| compound | space group | system | experiment | method | remark | result |
|---|---|---|---|---|---|---|
| hexagonal Co4AgNi | P-6m2, #187 | - | - | DFT-LDA | - | electronic DOS in a window of about ±0.2 eV centered on the Fermi energy 0.746 states/eV per atom; spin polarisation near the Fermi level -58.21 %; max. atomic spin moment ms 1.749 μ_B |
| fcc Ar | - | - | refractive index 1.29 (solid, 20 K) | rVV10 | - | optical absorption threshold at 10 per micron 8.966 eV; R at 589 nm 3.247 %; refractive index at 589 nm 1.440; extinction coefficient at 589 nm 0.000; refractive index at 193 nm 1.534; extinction coefficient at 193 nm 0.000 |
| orthorhombic PbHg2Se2Te | Immm, #71 | - | - | TM | - | electronic DOS in a window of about ±0.2 eV centered on the Fermi energy 0.312 states/eV per atom |
| ScSiO | R-3m | - | - | DFT (r2SCAN) | - | density ρ 3.347 g/cm³; nearest-neighbor distance averaged over all atoms 2.198 Å; lattice constant a 3.618 Å; unit-cell edge length c 23.39 Å; Sc-site bond length averaged over the 4 nearest neighbours 2.139 Å |
| rhombohedral Sr2AuO2I | R-3m, #166 | - | - | vdW-DF | - | volume 27 A^3/atom |
| D019 Fe3Ga | - | - | - | PBEsol+DMFT | - | largest screened d-shell local moment in the paramagnetic phase 1.463 μ_B; maximum equal-time d-shell moment 2.184 μ_B; quasi-particle mass in units of the bare band mass 3.748 |
| orthorhombic ordered Zr0.5Ti2.5S4 | Cmmm, #65 | +3% uniaxial strain along [001] | - | GFN1-xTB (tight binding) | - | volume 17 A^3/atom |
| monoclinic TiZr5N5 | C2/m, #12 | - | - | MS-B86bl | - | electronic DOS in a window of about ±0.4 eV centered on the Fermi energy 0.411 states/eV per atom |
| monoclinic Sn2Pb2HgTe5 | Cm, #8 | - | - | DFT (PBEsol) | - | Te-site bond length averaged over the 6 nearest neighbours 3.149 Å |
| Fe2CoPd | Cmmm | - | - | DFT (PBEsol) | - | electronic DOS in a window of about ±0.2 eV centered on the Fermi energy 0.728 states/eV per atom; spin polarisation near the Fermi level -57.83 %; max. atomic spin moment ms 2.805 μ_B |
| Cs2KRbS6 | Cm | - | - | PET-OMAD-S (machine-learned potential) | - | volume 30 A^3/atom |
| tetragonal Mn7Pd9 | I4/mmm, #139 | at 9 GPa | - | DFT (PBEsol) | not the ground state | electronic DOS in a window of about ±0.4 eV centered on the Fermi energy 0.535 states/eV per atom; spin polarisation near the Fermi level -15.14 %; max. atomic spin moment ms 3.819 μ_B |
| trigonal TiNbAlC | P-3m1, #164 | P-3m1 order with 17% unlike pairs | - | SevenNet-0 (machine-learned potential) | - | E_rel (reference: P-3m1 ordering, 0% unlike pairs) -12.53 meV/atom |
| rhombohedral CoIn2TiO6 | R3, #146 | - | - | hybrid DFT (HSE06) | - | theoretical bandgap 3.1 eV |
| orthorhombic VAu2 | Cmcm, #63 | -1% biaxial strain in the (001) plane | - | hybrid DFT (HSE06) | - | electronic DOS in a window of about ±0.4 eV centered on the Fermi energy 0.308 states/eV per atom; max. atomic spin moment ms 2.375 μ_B |
| cubic TlYbBr3 | Pm-3m, #221 | on the lattice of CsYbBr3 | - | DFT (PBEsol) | 4f levels left out | theoretical bandgap 3.2 eV |